Computed values

According to DFT (PBE), SrCu2PbSe4 (strontium copper lead selenide) (Ama2) has an average DOS within approximately ±0.4 eV of the Fermi level of 0.511 states/eV per atom.
According to HSEsol, a 2D sheet of Ge1 Sb2 Se4 (uniaxially strained in-plane by -1%, normal to a shortest lattice vector) (remark: doubtful: the step to a band edge, which was taken from another method's bands, may not hold here) has an ionisation energy of 5.04 eV.